At the LDA level, rhombohedral RbK₂Cu₃As₂ (R-3m) shows an electron effective mass of 0.39 mₑ. According to LDA+U, Mg2Mn2S3Te (Cm) (spins 120° spiral) has a magnetic moment of 0.0 μ_B/atom. At the r2SCAN level, orthorhombic Pb₃SeTe₂ (Cmmm) (under an applied pressure of 2 GPa) shows a density of states N(E) averaged over approximately E_F ± 0.2 eV of 0.451 states/eV per atom. At the MACE-MPA-0 (machine-learned potential) level, TaW5Cr (Fmm2) shows a lowest ω_opt(Γ) (< 0 if imaginary) of 53.12 cm-1.